Simulation summary

## vacancy on an As site with O incorporated, near the interface of Al2O3 on GaAs(001) with Ga termination, 1.7 Å into GaAs from interface 1 (cation-terminated top (001) face of GaAs, in contact with Al2O3)
TASK results
remark: one site in one model; a metastable level in HSE06; the same calculation in HSE06 missed its lab check
ε(+1/0) − E_VBM, GaAs: 0.83 eV
ε(0/-1) − E_VBM, GaAs: 0.99 eV